Computed values

## Y3AlC (Pm-3m), B substituting for C, 1 in 8
optPBE-vdW results
ΔE_sub: 1.69 eV

## La2AuGe (P4/mmm)
MACE-MPA-0 (machine-learned potential) results
enthalpy of formation: -0.75 eV atom⁻¹

## (010) Al2In2PSb3 surface (Cm), t_film = 4.4 Å
BEEF-vdW results
remark: doubtful: it includes the strain energy of another functional's geometry
surface energy: 0.42 J/m^2

## HfNbS8Sn2, neutral Hf_Sn defect (site 1 of 2) in a sheet, supercell of 36 atoms
SOGGA results
workfunction: 5.63 eV